1. W2S3Te in P3m1, -2.4% uniaxial strain along [1-100]: SevenNet-l3i5+D3(BJ) (machine-learned potential) E_strain 4.052 meV per atom, stress along the uniaxial loading direction (positive for tension) -2.830 GPa
2. beta-germanium nitride in P63/m, No. 176: GGA-PBEsol wavenumber of the lowest-lying optical phonon at the Brillouin zone centre (negative if imaginary) 105.5 cm-1, one-third of the trace of the high-frequency dielectric tensor 5.126
3. Ni6MgAlC2 in P4/mmm: GGA-PBE length of lattice vector a 3.792 Å, lattice parameter c 7.611 Å, ρ 6.486 g/cc, mean nearest-neighbour distance 2.043 Å, minimum first-shell coordination distance d_min of Al 2.583 Å, longest center-to-vertex distance in the Al coordination polyhedron 2.681 Å
4. EuNi2As2 in I4/mmm, -0.8% biaxial strain in the (001) plane: GGA-PBE ε_zz (z normal to the (001) plane) 0.904 %
5. tetragonal In6Cd2PtGd2 in P4/mmm, No. 123: PBE+U formation enthalpy -0.43 eV atom⁻¹
6. rhombohedral FeNi3 in R-3m, No. 166, external pressure of 9 GPa: r²SCAN electronic density of states near the Fermi level (within about 0.2 eV) 0.885 states/eV per atom, Fermi velocity averaged over the Fermi surface 3.568 10⁵ m/s, spin polarization near the Fermi level -69.31 %, maximum atom-resolved spin moment 2.730 μB; vs experiment: FeNi3 (phase not stated) at ambient pressure: ordered moment 2.91 μB (for Fe)
7. Sn2S2SeTe in P3m1: LDA electronic density of states near the Fermi level (within about 0.2 eV) 0.487 states/eV per atom
8. hexagonal NiAuO2 in P63/mmc, No. 194, uniaxial strain ∥ [1-100]: +3%, transverse dimensions constant: GGA-PBEsol magnetic moment 0.21 μ_B/atom